Cl substituting for Ir at the Σ5 (310)[001] symmetric tilt grain boundary in IrAl with the CsCl structure, preferred segregation site, areal solute density 1/0.85 nm⁻² / r2SCAN / d_min(Cl-Ir) at the Cl solute 2.32 Å / d_min(Cl-Al) at the Cl solute 2.34 Å / QTAIM charge of the Cl solute -0.82 e / Cl solute Voronoi volume 16.3 Å³